Tl2CuIn3S6 (R3m) was studied in r2SCAN meta-GGA, where its static permittivity equals 38.5. Within r2SCAN+rVV10, AlOsC5N5 (Imm2) is found to have a static permittivity of 4.3. Within r2SCAN meta-GGA, K2Li(SCN)3 (Pna21) is found to have a static permittivity of 5.3. Within r2SCAN+rVV10, lithium hafnium chloride (Li2HfCl6) (C2/m) is found to have a static permittivity of 7.1. lanthanum beryllate (La2Be2O5) (C2/c) was studied in r2SCAN meta-GGA, where its static permittivity equals 36.8. Experiment gives it a static permittivity of 25. Within r2SCAN+rVV10, sodium disilicate (Na2Si2O5) (Ccc2) is found to have a static permittivity of 4.6. Within HSE06 hybrid DFT, K2TiO3 (Cmcm) is found to have a static permittivity of 14.8. Within r2SCAN meta-GGA, CuNa2P (Cmcm) is found to have a static permittivity of 14.4. Within r2SCAN meta-GGA, BeLiKH4 (P63) is found to have a static permittivity of 5.4. Within HSE06 hybrid DFT, magnesium peroxide (MgO2) (P63/mmc) is found to have a static permittivity of 6.0. Within r2SCAN meta-GGA, Na2O2 (P-62m) is found to have a static permittivity of 5.3. Within r2SCAN+rVV10, potassium trifluoroberyllate (KBeF3) (Pnma) is found to have a static permittivity of 4.6. Within r2SCAN+rVV10, cadmium monochloride (CdCl) (Immm) is found to have a static permittivity of 12.8. CaCs2Cl4 (I4/mmm) was studied in r2SCAN+rVV10, where its static permittivity equals 7.0. Within r2SCAN meta-GGA, low-temperature monoclinic barium bismuthate (P21/c) is found to have a static permittivity of 34.3. When BaBiO3 (C2/m) is measured, the static permittivity is 30.4. IrSiAs3 (P21) was studied in r2SCAN meta-GGA, where its static permittivity equals 21.2. MoSI (F-43m) was studied in r2SCAN meta-GGA, where its static permittivity equals 8.9. Within HSE06 hybrid DFT, Na2TiO2S (C2/c) is found to have a static permittivity of 11.4. Ti(N3)Cl3 (Cm) was studied in r2SCAN+rVV10, where its static permittivity equals 16.9. Within r2SCAN+rVV10, KBiI4O12 (Cc) is found to have a static permittivity of 20.3. LiBF4 (I-4) was studied in r2SCAN meta-GGA, where its static permittivity equals 2.7. Within r2SCAN meta-GGA, PtBa4S3 (P4/mmm) is found to have a static permittivity of 14.9. Within DFT (PBEsol), orthorhombic CaZrO3 (Pnma) is found to have a static permittivity of 40.7. Experimentally, it has a static permittivity of 28 (ceramic, 293 K, at 5 GHz). GaKSe2 (C2/c) was studied in r2SCAN+rVV10, where its static permittivity equals 7.6. NbTlO4 (P2/c) was studied in r2SCAN meta-GGA, where its static permittivity equals 25.5. Within r2SCAN meta-GGA, Ra2BeF6 (Fm-3m) is found to have a static permittivity of 11.7. Within r2SCAN meta-GGA, half-Heusler PdScSb is found to have a static permittivity of 19.3. reedmergnerite (NaSi3BO8) was studied in r2SCAN meta-GGA, where its static permittivity equals 5.7. Within r2SCAN meta-GGA, WMoAs2Se2 (Amm2) is found to have a static permittivity of 20.7. OsBaNaH7 (C2221) was studied in r2SCAN meta-GGA, where its static permittivity equals 8.8. Within r2SCAN meta-GGA, Na5Si(PO4)3 (R32) is found to have a static permittivity of 10.0. MoY6O12 (R-3) was studied in r2SCAN meta-GGA, where its static permittivity equals 27.6.